HSE06 hybrid DFT predicts that Ru substituting for Cu in NbIrCu4 in F-43m (1 in 16) has a density of states within about 0.4 eV of the Fermi energy of 0.289 states/eV per atom.
AM05 gives Cu₂CoLa₆Ba₃ in P-31m a density of states within about 0.4 eV of the Fermi energy of 1.541 states/eV per atom.
r2SCAN meta-GGA gives Sn₅AgAu₆ in Pm a density of states within about 0.4 eV of the Fermi energy of 0.355 states/eV per atom.
r2SCAN meta-GGA gives Ni₂Pt₃Fe₅ in P4/mmm a density of states within about 0.4 eV of the Fermi energy of 0.677 states/eV per atom, a spin polarisation in the vicinity of the Fermi level of -57.46 % and a largest on-site spin moment of 3.259 μ_B.
HSE06 hybrid DFT predicts that calcium incorporated on the magnesium sublattice (next to 1 Al, 4 Cu and 8 Mg) in AlCuMg₂ in P4mm (substituted fraction x = 1/16) has a density of states within about 0.4 eV of the Fermi energy of 0.272 states/eV per atom.
DFT (PBEsol) predicts that antimony incorporated on the tin sublattice in Sn₂Co in I4/mcm (dopant: Sb, 25%) has a density of states within about 0.4 eV of the Fermi energy of 0.555 states/eV per atom.
r2SCAN meta-GGA gives ZrGe in C2/c a density of states within about 0.4 eV of the Fermi energy of 0.358 states/eV per atom.
rev-vdW-DF2 gives a neutral copper-on-gold antisite defect (12-fold site) in Sn₂CuAu₈ in Immm (cell size N_atoms = 33) a density of states within about 0.4 eV of the Fermi energy of 0.310 states/eV per atom.
r2SCAN meta-GGA predicts that a neutral missing cobalt atom (next to 1 Al, 2 Co and 9 Cu) in AlCu₇Co₄ in Cm (cell size N_atoms = 36) has a density of states within about 0.4 eV of the Fermi energy of 0.592 states/eV per atom, a spin polarisation in the vicinity of the Fermi level of -48.32 %, a total magnetization of the cell of 17.28 μ_B and a largest on-site spin moment of 1.747 μ_B.
HSE06 hybrid DFT predicts that GaIr₃La₂ in R-3m has a density of states within about 0.4 eV of the Fermi energy of 0.372 states/eV per atom.
MS-PBEl predicts that fluorine incorporated on the boron sublattice in Pt₂B in P6₃/mmc (substituted fraction x = 1/8) has a density of states within about 0.4 eV of the Fermi energy of 0.484 states/eV per atom.
mTASK predicts that BaTa5O8 in P4/m has a density of states within about 0.4 eV of the Fermi energy of 0.132 states/eV per atom.
r2SCAN meta-GGA gives Al₇Ag₂CaSr₂ in C2/m a density of states within about 0.4 eV of the Fermi energy of 0.380 states/eV per atom.
vdW-DF-C09 predicts that a neutral missing sulfur atom in Zr₂CS MAX phase in P6₃/mmc (cell size N_atoms = 32) (remark: doubtful: the average over energy may be far from the value at the Fermi level itself, and can even change the other way) has a density of states within about 0.4 eV of the Fermi energy of 0.285 states/eV per atom.
r2SCAN meta-GGA predicts that Sc5GeSe5 in C2/m has a density of states within about 0.4 eV of the Fermi energy of 0.242 states/eV per atom.
MS-B86bl predicts that a neutral tantalum-on-aluminum antisite defect (next to 8 Al, 3 Mo and 1 Ta) in Al₉MoNbTa in Cm (cell size N_atoms = 36) has a density of states within about 0.4 eV of the Fermi energy of 0.335 states/eV per atom, a total magnetization of the cell of 0.002 μ_B and a largest on-site spin moment of 0.000 μ_B.